Calculated properties

Within harmonic transition-state theory on rev-vdW-DF2, the surface reaction Mo(C6H6)2* → Mo(cyclo[CCHCHCHCHCH])(C6H6)* + H* on Mo(321) precovered to 10.8 × 10¹⁴ NH per cm² (1.67 nm² cell) (remark: this method missed its lab check on clean surfaces' barriers; may be too fast, as any rise to the separated fragments isn't counted) is found to have a base-10 logarithm of the reaction probability per incident gas molecule at 300 °C, if not blocked by the layer of -3.9.
Within harmonic transition-state theory on RPBE//rev-vdW-DF2, the dissociation of adsorbed CH3OH into adsorbed CH3O and H on Ru(0001) with 1.9 preadsorbed Cp ligands per nm² (1.59 nm² cell) (remark: any barrier to entering the layer is left out) is found to have a base-10 logarithm of the reaction probability per incident gas molecule at 300 °C, if not blocked by the layer of -8.9.